Computed values

Formula; Space group; Functional; Mean first-shell distance at the Zn site [Å]
PbZnSSe; No. 8; GGA-PBEsol; 2.529